[r2SCAN ΔSCF on r2SCAN+rVV10 geometries] amorphous HfO2 with 6.7 OH per nm², F atom (bonded to 2 Hf of the surface) of reacted ClF3 (split into ClF (with no bond to the surface) and 2 × F (on Hf)), coverage 0.84 per nm² (remark: its lab check passed, but had no case like this; one small patch, and a learned potential made the glass; other products may be lower): F 1s XPS binding energy referred to the vacuum level of the surface before adsorption and calibrated to a single measured peak = 688.91 eV
[HSE06 on r2SCAN+rVV10 geometries] polar orthorhombic Hf0.5Zr0.5O2 (space group 29) with a cation-site Ce fraction of 6.25%, clamped to the polar phase's (111) plane at +3% biaxial strain, in its own lowest orientation, one quasi-random Hf15Zr15Ce2O64 cell (remark: not checked against measurements): theoretical electronic band gap (counting any defect levels) = 3.9 eV
[ωB97X-D3(BJ)] the reactant complex of the gas-phase abstraction CoCl2 + CH3 → CoCl + CH3Cl, triplet (remark: spin-contaminated): entropy relative to the separated reactants at 298 K and 1 bar = -125.0 J/(mol K), length of the additional Co-C bond between the two reactants = 1.98 Å, Mayer bond order for the additional inter-reactant Co-C bond = 0.83, Hirshfeld partial charge summed over the first reactant's atoms = -0.12 e, net unpaired spin population on the atoms from the first reactant = 2.34
[RPBE//r2SCAN+rVV10] Si(001)-(2×1):H, reaction SiCl2(g) + H* → SiHCl2* (insertion in a surface bond) at a surface Si atom, 2.36 nm² cell (remark: not checked against measurements): precursor-state adsorption energy before reaction (negative = bound) = 0.28 eV, reaction energy ΔE, separated reactants → product = -1.07 eV
[LDA on rescaled PBEsol geometries] titanium nitride (TiN) (Fm-3m, No. 225), (223) surface plane, unreconstructed, vicinal to N-ended (111), second lowest-energy edge termination in PBEsol at midway chemical potentials, whose least coordinated atom is Ti with 3 neighbours, with 1.3 fewer N atoms per period than the crystal and its terraces would have (remark: not checked against measurements): surface formation energy (chemical potentials midway between the pure elements' limits) = 3.7 J m-2
[LAK on r2SCAN geometries] amorphous InGaZnO4 of low density (5.24 g/cm³), O atom (bonded to 1 In, 1 Ga and 1 Zn; 3.31 Å from the defect) at interstitial H (charge +1; as a hydroxyl; nearest metals Zn at 2.4 Å, In at 2.6 Å, In at 2.9 Å, In at 3.1 Å and Ga at 3.2 Å) (remark: such values missed their lab check; a learned potential made the glass): ¹⁷O quadrupole coupling constant (C_Q) = 4.53 MHz
[r2SCAN+rVV10] cation–anion codoped Pca2₁ ZrO2 (Y on 6.25% of cation sites, F on 3.12% of anion sites), stress-free, one quasi-random Zr30Y2O62F2 cell, single domain, axis 1 the long one and 3 along the polarization as counted from fluorite (remark: not checked against measurements): elastic stiffness C44 = 85 GPa, elastic stiffness C55 = 85 GPa, elastic stiffness C66 = 119 GPa
[ωB97M-V//ωB97X-D3(BJ)] the gas-phase dissociation BF(NH2)⁻ → BF + NH2⁻ (remark: not checked against measurements): 0 K dissociation energy = 3.09 eV
[LDA on PBEsol geometries] vanadium disilicide (VSi2) (P6222, No. 180), randomly distributed V vacancies, 12.2 per 100 lattice sites, or 37% of the V sites: N(E_F) = 0.45 states/(eV atom)
[a collision-limit estimate on ωB97M-V//PBE0-D3(BJ)] gas-phase reaction ZnH(OEt) → Zn(OEt) + H (remark: not checked against measurements): log10(k∞,max/s⁻¹) at 200 °C = -21.3, log10(k∞,max/s⁻¹) at 300 °C = -14.7, log10(k∞,max/s⁻¹) at 400 °C = -10.0
[r2SCAN+rVV10] SiCl4 on clean Nb(110), coverage 0.81 per nm², intact (remark: at best metastable, as a reacted form is lower in r2SCAN+rVV10): shortest Cl-Nb bond length between adsorbate and surface = 2.87 Å, maximum adsorption-induced Si–Cl bond length change = 0.022 Å
[PBEsol + Boltzmann transport with a constant mean free path] Zr5RuSb3 (P63/mcm), r2SCAN structure (remark: not checked against measurements): orbital contribution to the transverse MR ratio (3-axis avg., B·λ = 100 T·nm) = 6.1 %, orbital contribution to the transverse MR ratio (3-axis avg., B·λ = 1000 T·nm) = 110 %, longitudinal Lorentz-force magnetoresistance Δρ/ρ_0 (three-axis mean, B × mean free path = 100 T nm) = 3.6 %, longitudinal Lorentz-force magnetoresistance Δρ/ρ_0 (three-axis mean, B × mean free path = 1000 T nm) = 40 %